crystal, space group, case, method, remark, result
Mg2CdZnSe4, Cm, "(010) slab, 6.3 Å film", DFT (r2SCAN), -, specific surface energy 0.44 J m-2
SrSn2Te3, C2/m, -, DFT-LDA, -, calculated E_gap 0.58 eV
HfRhAs, Pnma, "neutral As vacancy, 24-atom cell, from the pure elements", hybrid DFT (HSE06), doubtful: it includes the strain energy of another functional's geometry, defect formation energy 3.68 eV
InMoO4F, C2/m, "P substituting for O (site 3 of 3), 1 in 16", DFT (r2SCAN), -, total spin magnetic moment of the cell 1 Bohr magnetons; maximum local spin moment 0.452 Bohr magnetons